{"compound": "IrCu", "space_group": "P4/mmm", "method": "DFT (PBEsol)", "DOS near E_F (about ±0.2 eV) [states/eV per atom]": 1.486, "average electron speed at the Fermi level [10⁵ m/s]": 3.513, "polycrystalline shear modulus in the Voigt-Reuss-Hill approximation [GPa]": 82.15, "modulus of elasticity (Hill average) [GPa]": 223.0, "elastic constant C11 [GPa]": 406.0, "elastic constant C12 [GPa]": 207.3}
{"compound": "platinum ditelluride", "space_group": "P-3m1", "system": "-1.5% biaxial strain parallel to (10-10)", "method": "r2SCAN meta-GGA", "DOS near E_F (about ±0.2 eV) [states/eV per atom]": 0.367, "average electron speed at the Fermi level [10⁵ m/s]": 5.247, "energy relative to the unstrained structure [meV atom⁻¹]": 3.237, "half-trace of the in-plane stress tensor (compression negative) [GPa]": -1.348}
{"compound": "CuAl2-type AgIn2", "method": "DFT-LDA", "remark": "doubtful: the k-mesh, or the interpolation on it, may be too coarse", "DOS near E_F (about ±0.2 eV) [states/eV per atom]": 0.378}
{"compound": "ordered Hf0.6Zr0.4N", "space_group": "R-3m", "system": "-2% biaxial strain parallel to (0001)", "method": "DFT (PBE)", "DOS near E_F (about ±0.2 eV) [states/eV per atom]": 0.327, "energy relative to the unstrained structure [meV atom⁻¹]": 13.62, "half-trace of the in-plane stress tensor (compression negative) [GPa]": -9.360}
{"compound": "Ba3CaAs2O", "space_group": "P4/mmm", "system": "same cell size and shape as Ba3CaP2O", "method": "DFT (PBEsol)", "DOS near E_F (about ±0.2 eV) [states/eV per atom]": 0.232}
{"compound": "FeCoNi2B2", "space_group": "Fmm2", "method": "DFT (PBE)", "DOS near E_F (about ±0.2 eV) [states/eV per atom]": 0.866, "spin polarisation near the Fermi level [%]": -38.82, "maximum atom-resolved spin moment [Bohr magnetons]": 2.138}
{"compound": "RuCuTi2", "space_group": "P4/mmm", "method": "DFT (PBE)", "DOS near E_F (about ±0.2 eV) [states/eV per atom]": 0.953, "average electron speed at the Fermi level [10⁵ m/s]": 2.700}
{"compound": "In3NPAs", "space_group": "P3m1", "system": "+4.5% (0001) biaxial strain, out-of-plane dimension fixed", "method": "DFT (PBE)", "DOS near E_F (about ±0.2 eV) [states/eV per atom]": 0.111, "half-trace of the in-plane stress tensor (compression negative) [GPa]": 5.100}
{"compound": "cobalt disilicide", "space_group": "P6/mmm", "method": "DFT (PBEsol)", "DOS near E_F (about ±0.2 eV) [states/eV per atom]": 0.967, "average electron speed at the Fermi level [10⁵ m/s]": 3.634, "E − E_fluorite [meV atom⁻¹]": 803.1}
{"compound": "tantalum disulphide", "system": "freestanding sheet", "method": "DFT-LDA", "DOS near E_F (about ±0.2 eV) [states/eV per atom]": 0.492}
{"compound": "Ti3PtSi4", "space_group": "Pm", "system": "-1% biaxial strain parallel to (001)", "method": "DFT (PBE)", "DOS near E_F (about ±0.2 eV) [states/eV per atom]": 0.608}
{"compound": "BaCaNb2O6", "space_group": "P4/mmm", "system": "at 10 GPa", "method": "LAK", "DOS near E_F (about ±0.2 eV) [states/eV per atom]": 0.242}
{"compound": "iron platinum", "space_group": "R-3m", "method": "r2SCAN meta-GGA", "DOS near E_F (about ±0.2 eV) [states/eV per atom]": 0.775, "average electron speed at the Fermi level [10⁵ m/s]": 4.566, "spin polarisation near the Fermi level [%]": -59.85, "maximum atom-resolved spin moment [Bohr magnetons]": 3.136, "expt.": "FePt (CuAuI type, P4/mmm): ordered moment = 2.8 μB (for Fe, 300 K, atomically ordered)"}
{"compound": "GaIn2", "space_group": "P-3m1", "method": "WC", "DOS near E_F (about ±0.2 eV) [states/eV per atom]": 0.385, "average electron speed at the Fermi level [10⁵ m/s]": 13.23}
{"compound": "FePtNi6", "space_group": "Pmm2", "system": "+0.5% biaxial strain in the (001) plane", "method": "DFT (PBEsol)", "DOS near E_F (about ±0.2 eV) [states/eV per atom]": 1.267, "spin polarisation near the Fermi level [%]": -69.46, "maximum atom-resolved spin moment [Bohr magnetons]": 2.865, "energy relative to the unstrained structure [meV atom⁻¹]": 0.646, "half-trace of the in-plane stress tensor (compression negative) [GPa]": 1.791}
{"compound": "gallium monoarsenide", "space_group": "P6_3/mmc", "method": "rev-vdW-DF2", "remark": "doubtful", "DOS near E_F (about ±0.2 eV) [states/eV per atom]": 0.138}
{"compound": "ZrNbN2", "space_group": "P4/mmm", "system": "+1.2% biaxial strain parallel to (001)", "method": "AM05", "DOS near E_F (about ±0.2 eV) [states/eV per atom]": 0.464}
{"compound": "ordered Mg0.5Zn2.5As2", "space_group": "P-42m", "method": "DFT (PBE)", "remark": "doubtful", "DOS near E_F (about ±0.2 eV) [states/eV per atom]": 0.166}
{"compound": "HfTaNb2C4", "space_group": "Cmmm", "method": "MS2", "DOS near E_F (about ±0.2 eV) [states/eV per atom]": 0.319}
{"compound": "Pb2ZnSe3", "space_group": "I4/mmm", "method": "rev-vdW-DF2", "remark": "doubtful", "DOS near E_F (about ±0.2 eV) [states/eV per atom]": 0.052}
{"compound": "Sc3RuIr2P3", "space_group": "Amm2", "method": "DFT-LDA", "DOS near E_F (about ±0.2 eV) [states/eV per atom]": 0.515}
{"compound": "LiMg", "space_group": "P-6m2", "system": "-0.75% biaxial strain in the (10-10) plane", "method": "DFT (PBEsol)", "DOS near E_F (about ±0.2 eV) [states/eV per atom]": 0.480, "average electron speed at the Fermi level [10⁵ m/s]": 8.165, "energy relative to the unstrained structure [meV atom⁻¹]": 0.396, "half-trace of the in-plane stress tensor (compression negative) [GPa]": -0.349}
{"compound": "TaCo2", "space_group": "Fd-3m", "method": "r2SCAN meta-GGA", "DOS near E_F (about ±0.2 eV) [states/eV per atom]": 0.811, "spin polarisation near the Fermi level [%]": 17.47, "maximum atom-resolved spin moment [Bohr magnetons]": 1.438}
{"compound": "Bi4Sb", "space_group": "I4/mmm", "method": "DFT (PBE)", "DOS near E_F (about ±0.2 eV) [states/eV per atom]": 0.654}